First-principles data

crystal; space group; method; result
aeschynite-type YCrWO₆; -; r2SCAN+U; "mean Bader basin volume (Y) 12.0 Å³; mean Bader basin volume (Cr) 7.7 Å³; mean Bader basin volume (W) 8.6 Å³; mean Bader basin volume (O) 12.5 Å³"
GdAs; Fm3̄m; r2SCAN+rVV10; "mean Bader basin volume (Gd) 17.9 Å³; mean Bader basin volume (As) 32.5 Å³"
WNiIr; Imm2; r²SCAN; "mean Bader basin volume (W) 13.1 Å³; mean Bader basin volume (Ni) 10.8 Å³; mean Bader basin volume (Ir) 16.6 Å³"
Cs₃TlNp₃Se₈; R3̄m; r2SCAN+rVV10; "mean Bader basin volume (Cs) 39.0 Å³; mean Bader basin volume (Tl) 25.6 Å³; mean Bader basin volume (Np) 21.3 Å³; mean Bader basin volume (Se) 37.5 Å³"
Na2TlRhO4; P2/m; r²SCAN; "mean Bader basin volume (Na) 7.9 Å³; mean Bader basin volume (Tl) 15.9 Å³; mean Bader basin volume (Rh) 12.6 Å³; mean Bader basin volume (O) 13.1 Å³"
U₂As; P2₁/m; r²SCAN; "mean Bader basin volume (U) 21.3 Å³; mean Bader basin volume (As) 23.1 Å³"
LaFe₂Al₃; Cmcm; r²SCAN; "mean Bader basin volume (La) 23.9 Å³; mean Bader basin volume (Fe) 20.7 Å³; mean Bader basin volume (Al) 14.2 Å³"
K₃LiTl₂I₆; C2/m; r2SCAN+rVV10; "mean Bader basin volume (K) 22.8 Å³; mean Bader basin volume (Li) 4.9 Å³; mean Bader basin volume (Tl) 33.4 Å³; mean Bader basin volume (I) 56.7 Å³"